We ran HSE06 on an O vacancy near the interface of a-Al2O3 on In2O3(001) in the bixbyite (Ia-3) structure (z = 0.0 Å into amorphous Al2O3, with z = 0 at interface 2) (remark: one site in one model; one charge is only metastable; a nearby site is lower; a lower state of another sort isn't counted; includes a wider rearrangement of the stack; a lower structure may be missing; this method missed its lab check) and found that its transition level above valence band of bixbyite In2O3 (+2/+1) is 3.08 eV.